r2SCAN+U gives calcium uranium molybdenum oxide (Ca2UMoO6) (R3, rhombohedral) a me* of 3.10 m₀.